[harmonic transition-state theory on RPBE//rev-vdW-DF2] the reaction N2H4* → 2 NH2* on Ru(10-15) precovered with 0.6 cymene per nm², 1.69 nm² cell, cymene: p-cymene (remark: the search may have missed a lower arrangement of the layer): log10 k_fwd (s⁻¹) at 200 °C = 9.6, log10 k_fwd (s⁻¹) at 300 °C = 10.3, log10 k_fwd (s⁻¹) at 400 °C = 10.8, 300 °C reverse rate constant per site at unit coverages, log10(k/s⁻¹) = -12.6
[harmonic transition-state theory on RPBE//rev-vdW-DF2] dissociation of adsorbed HCOOH into adsorbed HCOO and H on the Ir(111) surface precovered with 1.9 MeCp ligands per nm², cell cross-section 1.61 nm^2 (remark: the reactant is unbound in this method, so this means little): log10 k_fwd (s⁻¹) at 200 °C = 12.7, log10 k_fwd (s⁻¹) at 300 °C = 12.7, log10 k_fwd (s⁻¹) at 400 °C = 12.7
[harmonic transition-state theory on optB88-vdW//rev-vdW-DF2] elementary step (CH3)2NNH2* → CH3N(CH2)NH2* + H* on PF3-covered Rh(111) with 3.0 preadsorbed PF3 per nm², cell cross-section 1.01 nm^2 (remark: the same calculation in rev-vdW-DF2 missed its lab check on clean surfaces' barriers; the barrier may be too high, as the path starts above the reactants' lowest state; the layer rearranges into a higher form than its reference, and a lower one may exist; may be too fast, as any rise to the separated fragments isn't counted): log10 k_fwd (s⁻¹) at 200 °C = 1.6, log10 k_fwd (s⁻¹) at 300 °C = 3.7, log10 k_fwd (s⁻¹) at 400 °C = 5.2
[harmonic transition-state theory on rev-vdW-DF2] HCOOH* → HCO* + OH* step on acac-precovered Mo(321) (1.8 acac nm⁻²), 1.67 nm² cell, acac: acetylacetonate (remark: this method missed its lab check on clean surfaces' barriers; the layer has a lower arrangement that the search missed): log10 k_fwd (s⁻¹) at 200 °C = 10.4, log10 k_fwd (s⁻¹) at 300 °C = 10.9, log10 k_fwd (s⁻¹) at 400 °C = 11.1, 300 °C reverse rate constant per site at unit coverages, log10(k/s⁻¹) = -5.8
[harmonic transition-state theory on r2SCAN+rVV10//rev-vdW-DF2] the reaction Ni(CH2CHCH2)2* → Ni(CH2CHCH2)* + CH2CHCH2* on Al/Ni-terminated NiAl(110) precovered with 22.4 Ni per nm², 0.94 nm² cell (remark: the same calculation in rev-vdW-DF2 missed its lab check on clean surfaces' barriers; the surface itself rearranges; may include the slab's own magnetism; the layer rearranges into a higher form than its reference, and a lower one may exist; an adsorbed state may be short-lived; the barrier may be too high, as the path starts above the reactants' lowest state; the saddle has no imaginary mode on a rigid slab; the saddle is mainly another motion than the bond's breaking; may be too fast, as any rise to the separated fragments isn't counted): log10 k_fwd (s⁻¹) at 200 °C = 7.7, log10 k_fwd (s⁻¹) at 300 °C = 8.5, log10 k_fwd (s⁻¹) at 400 °C = 9.1
[harmonic transition-state theory on rev-vdW-DF2] reaction AlCpI* → AlI* + (Cp)* on Al-terminated D023-ZrAl3(110) (remark: this method missed its lab check on barriers): log10 k_fwd (s⁻¹) at 200 °C = 9.0, log10 k_fwd (s⁻¹) at 300 °C = 9.6, log10 k_fwd (s⁻¹) at 400 °C = 10.0, 300 °C reverse rate constant per site at unit coverages, log10(k/s⁻¹) = 11.7
[harmonic transition-state theory on RPBE//rev-vdW-DF2] reaction Ru(acac)3* → Ru(acac)2* + acac* on Al-terminated RuAl(100) precovered with 2.5 CH3 per nm², 1.61 nm² cell, acac: acetylacetonate (remark: DFT didn't follow the whole path; may be too fast, as any rise to the separated fragments isn't counted): log10 k_fwd (s⁻¹) at 200 °C = 10.2, log10 k_fwd (s⁻¹) at 300 °C = 10.6, log10 k_fwd (s⁻¹) at 400 °C = 10.9